Computed values

Crystal  Space group  Case  Method  Volumetric mass density [g cm⁻³]  (V − V<sub>perfect</sub>)/V<sub>perfect</sub> at equal number of lattice sites (uncertainty ≥ 0.5 pp) [%]
RuAl  Pm-3m  randomly placed interstitial H atoms, 11.8 per 100 lattice sites  DFT-PBEsol  7.85  2.9